Q: What does optB86b-vdW give for RbBa2O6At [R-3] (remark: doubtful: it includes the strain energy of another functional's geometry)?
A: The formation energy per atom is -1.87 eV/atom.

Q: What does TASK give for MoS5Se3W3 [P3m1] (+1.6% uniaxial deformation along [11-20])?
A: The calculated band-gap energy is 0.64 eV.

Task: estimate the AM05 result for PtRu [P4/mmm].
Answer: average volume per atom 14.0 Å3/atom

Q: What does SG4 give for Hf5Se12Sn [F222] (remark: doubtful: the cell and its end members may not have kept one structure)?
A: The alloy formation enthalpy from the Fdd2 parent compounds SnSe2 and HfSe2 is 26.72 meV atom⁻¹.